Computed values

Within rev-vdW-DF2 with HSE06 band edges, Mg at an interstitial site (Mg_{i}) in tetragonal PbTiO3 (chemical potentials referenced to the elemental phases) (remark: a lower state may be missing; not checked against measurements) is found to have an E_form (E_F at midgap) of -1.08 eV and a most stable charge state with the Fermi level at midgap of 2 e.

Within rev-vdW-DF2 with HSE06 band edges, vanadium (V, which isn't a vacancy) on Ga's site in ZnInGaO4 (R3m) (with the pure elements as reservoirs) (remark: not checked against measurements) is found to have an E_form (E_F at midgap) of -2.29 eV and a most stable charge state with the Fermi level at midgap of 2 e.

Within r2SCAN with HSE06 band edges, a Gd substitutional on Si (GdSi) in zircon-type ZrSiO4 (chemical potentials referenced to the elemental phases) (remark: not converged with the cell's size; the guest's 4f shell is frozen; not checked against measurements) is found to have an E_form (E_F at midgap) of 3.53 eV and a most stable charge state with the Fermi level at midgap of -1 e.

Within rev-vdW-DF2 with HSE06 band edges, an Y substitutional on Sb (YSb) in rhombohedral Sb2Te3 (R-3m) (chemical potentials referenced to the elemental phases) (remark: an unsure finite-size correction; not checked against measurements) is found to have an E_form (E_F at midgap) of -3.10 eV and a most stable charge state with the Fermi level at midgap of 0.00 e.

Zn on Al's site in zinc-blende AlP (F-43m) (with the pure elements as reservoirs) was studied in r2SCAN with HSE06 band edges (remark: not checked against measurements), where its E_form (E_F at midgap) equals 1.29 eV and its most stable charge state with the Fermi level at midgap equals -1 e.

In on Hf's site in HfO2 (Pca21) (with the pure elements as reservoirs) was studied in HSE06 (remark: a hybrid suits this metal reservoir poorly; not checked against measurements), where its E_form (E_F at midgap) equals 6.21 eV, its most stable charge state with the Fermi level at midgap equals -1 e, its charge-state +1 formation energy (E_F at the VB maximum) equals 7.61 eV and its charge-state -1 formation energy (E_F at the VB maximum) equals 9.25 eV.

An Ag substitutional on Ge (AgGe) in alpha-GeTe (R3m) (chemical potentials referenced to the elemental phases) was studied in r2SCAN+rVV10 with HSE06 band edges (remark: not checked against measurements), where its E_form (E_F at midgap) equals -0.31 eV and its most stable charge state with the Fermi level at midgap equals -1 e.

Interstitial Mg in CaF2 (Fm-3m) (with the pure elements as reservoirs) was studied in HSE06 (remark: a lower state may be missing; not checked against measurements), where its E_form (E_F at midgap) equals -0.95 eV, its most stable charge state with the Fermi level at midgap equals 2 e and its charge-state +2 formation energy (E_F at the VB maximum) equals -10.39 eV.